Within transition-state theory on rev-vdW-DF2//r²SCAN+rVV10, tris(methylcyclopentadienyl)yttrium adsorbed on a full inhibitor layer of (dimethylamino)trimethylsilane (bound by SiMe3(NMe2) + H* → SiC3H9* + C2H7N; 2.8 per nm²) on amorphous SiO2 surface bearing 4.1 OH groups per nm² (1.45 nm² slab cell, gas phase at 10 Pa) (remark: not checked against measurements; one patch of a glass that a learned potential made; the slab has a lower form; with estimated vibrations) is found to have a base-10 logarithm of the equilibrium fractional coverage of the intact adsorbate at 250 °C, without reactions of -8.6.